First-principles data

When La2TiS5 (space group Pnma) is calculated with r²SCAN, the electron effective mass along b is 3.2 m0, the c-axis electron effective mass is 5.9 m0 and the electron mass parallel to the a-axis is 18 m0.

When iron(III) oxyfluoride (FeOF) (space group P21/c) is calculated with r2SCAN+U, the electron effective mass at 3° from [101] is 2.5 m0, the electron effective mass at 4° from [10−1] is 15 m0 and the electron effective mass along b is 31 m0.

We ran r2SCAN+rVV10 on AgCdCl3 (space group C2/m) and found that its electron effective mass at 16° from [101] is 0.31 m0, its electron effective mass along b is 0.32 m0 and its electron effective mass at 25° from [10−1] is 0.42 m0.

We ran r2SCAN+rVV10 on C8H8BrNO2 (space group P21) and found that its electron mass parallel to the a-axis is 2.0 m0 and its electron effective mass along b is 11 m0.

We ran r2SCAN+rVV10 on FrPbAs (space group R3m) and found that its electron eff. mass (ab plane) is 0.48 m0 and its c-axis electron effective mass is 0.86 m0.

When NaGaSiF6 (space group P312) is calculated with r²SCAN, the electron eff. mass (ab plane) is 1.1 m0 and the c-axis electron effective mass is 1.3 m0.

We ran r2SCAN+rVV10 on YSb3Se6 (space group P21/m) and found that its electron effective mass along b is 0.24 m0, its me* at 17° from the ab-plane normal is 0.34 m0 and its effective mass of electrons at an angle of 17° to the crystallographic a axis is 2.3 m0.

We ran r2SCAN+rVV10 on RbSrNbS4 (space group P21/m) and found that its electron effective mass along b is 0.72 m0, its electron effective mass at 6° from [10−1] is 1.8 m0 and its electron effective mass at 21° from [101] is 3.5 m0.

We ran r2SCAN+U+rVV10 on Na3Tl3MnCl8 (space group R-3m) and found that its electron eff. mass (ab plane) is 0.58 m0 and its c-axis electron effective mass is 0.76 m0.

When Sr2CuUS5 (space group Cmc21) is calculated with r²SCAN, the electron mass parallel to the a-axis is 5.0 m0 and the c-axis electron effective mass is 9.8 m0.

When Mg5P8 (space group C2/m) is calculated with r²SCAN, the electron effective mass along b is 0.24 m0, the electron effective mass at 12° from [10−1] is 0.30 m0 and the electron effective mass at 6° from [101] is 0.43 m0.

We ran r2SCAN+U on chromium(III) tantalate (CrTaO4) (space group P2/c) and found that its electron effective mass at 19° from [10−1] is 1.2 m0, its electron effective mass along b is 1.9 m0 and its electron effective mass at 24° from [101] is 3.2 m0.

We ran r2SCAN+rVV10 on AuPaCl6 (space group P-1) and found that its electron effective mass at 3° from [1−10] is 38 m0.

We ran r²SCAN on NaBa4Ru3O12 (space group P63mc) and found that its electron eff. mass (ab plane) is 3.8 m0.

When Ta3O6N (space group Cm) is calculated with r²SCAN, the electron effective mass along b is 0.47 m0, the me* (17° from [001]) is 1.1 m0 and the electron mass in a direction 17° away from the perpendicular to the b–c plane is 3.3 m0.

We ran r²SCAN on CaHfO3 (space group R-3c) and found that its electron eff. mass (ab plane) is 0.69 m0 and its c-axis electron effective mass is 0.77 m0.